At the r2SCAN meta-GGA level, HgZn3Ca4As4 (P1, no. 1) shows an electron effective mass m* of 0.32 mₑ. According to r2SCAN meta-GGA, Fe2TiZr (P4/mmm, no. 123) has a softest optical mode frequency at q = 0 (negative if unstable) of 127.9 cm^-1. At the PET-MAD-S 1.6 (machine-learned potential) level, In2B3P4As (R3m) shows a cell volume per atom of 17.0 Å³/atom. According to r2SCAN meta-GGA, Si2Se3O (C2, no. 5) has a cell volume per atom of 23.8 Å³/atom. According to r2SCAN-L, InPd2Sr (P63/mmc, no. 194) (remark: doubtful: it includes the strain energy of another functional's geometry) has a formation enthalpy of -0.66 eV/atom. At the DFT (PBEsol) level, TaBa2RbO5 (Immm, no. 71) (-0.8% equibiaxial strain in (010)) shows a computed energy gap of 3.43 eV. According to DFT (PBEsol), TlCdRhCl6 (P312) has a softest optical mode frequency at q = 0 (negative if unstable) of 28.55 cm^-1. At the HISS level, FeCa4 (Pm-3m, no. 221) shows a computed energy gap of 0.00 eV. As measured, YNbO4 (C2/c) has a band gap of 4.1 eV. According to r2SCAN meta-GGA, yttrium niobate (I41/amd, no. 141) has a computed minimum direct band gap of 4.585 eV. According to SOGGA11, Nb2WTiC4 (Cm) has a cell volume per atom of 11.1 Å³/atom. At the WC level, ScAgS2 (I-42d, no. 122) shows a harmonic average of the effective mass of holes over crystal directions of 1.069 mₑ and a maximum phonon frequency at Γ (simulation cell) of 359.3 cm^-1. At the HSE06 hybrid DFT level, ZrHfBa2O6 (Fm-3m, no. 225) (at 5 GPa) shows a computed energy gap of 4.98 eV. According to DFT-LDA, KCaIrH6 (F-43m) has an isotropic Poisson ratio (VRH) of 0.283, a polycrystalline longitudinal sound velocity of 4.033 km/s, a polycrystalline transverse sound velocity of 2.218 km/s and a θD from elastic constants of 330.4 K. At the DFT (PBEsol) level, BaCdIn3 (I-4m2) (+2% uniaxial strain along [100]) shows a cell volume per atom of 28.6 Å³/atom. According to HSE06+D3(BJ), BiGa4Sb3 (I4mm, no. 107) has a computed energy gap of 0.00 eV. At the r2SCAN meta-GGA level, In3RuIr2Mg3 (P-62m, no. 189) shows a computed energy gap of 0.00 eV. According to SevenNet-l3i5 (machine-learned potential), SnNi4SiO8 (F-43m, no. 216) (at 4 GPa) has a softest optical mode frequency at q = 0 (negative if unstable) of 124.6 cm^-1. According to r2SCAN meta-GGA, Hg3ZnS2Te2 (Pmm2) (-2.4% biaxial strain in the (001) plane) (remark: without LO-TO splitting) has an ω_max(Γ) of 264 cm^-1. According to r2SCAN meta-GGA, zirconium diantimonide (I4/mcm, no. 140) has a crystal density of 7.582 g cm⁻³, an average nearest-neighbour interatomic distance of 2.913 angstrom, an a-axis lattice constant of 6.834 angstrom, a lattice constant c of 6.278 angstrom and a mean distance between the zirconium site and the 10 closest atoms of 3.066 angstrom. According to DFT-LDA, W2O2Cl3F3 (Pm, no. 6) (remark: doubtful: it includes the strain energy of another functional's geometry) has an enthalpy of mixing ΔH_mix from the Cmcm end members WOF3 and WOCl3 of -34.80 meV per atom. According to PET-OMAD-S (machine-learned potential), AlInBAs3 (Pmn21, no. 31) has a Hill-averaged shear modulus GH of 39.60 GPa, a Young's modulus (Voigt–Reuss–Hill average) of 100.8 GPa, an isotropic Poisson ratio (VRH) of 0.272, a Vickers hardness (empirical model) of 5.979 GPa, a polycrystalline longitudinal sound velocity of 5.026 km/s and a polycrystalline transverse sound velocity of 2.812 km/s. According to r2SCAN meta-GGA, ZnZr2Mg2 (I4/mmm, no. 139) has a formation enthalpy of -0.11 eV/atom. According to DFT-LDA, Ge3S5Se (Cm) (remark: doubtful: it includes the strain energy of another functional's geometry) has a formation enthalpy of -0.31 eV/atom. According to r2SCAN+SOC, GaZn2Hf3 (P-3m1, no. 164) has a formation enthalpy of -0.28 eV/atom.